Computed values

BaSrZnTeO6 in No. 129, (101) slab / band alignment (HSE06, as a correction to r2SCAN+rVV10) (remark: about 1.1 eV less on a face of like energy) / limiting margin for splitting neutral water by HSE06 at the most stable face: 0.67 eV
RhPbBi in Fmmm, (010) surface / r²SCAN / surface energy: 0.31 J/m2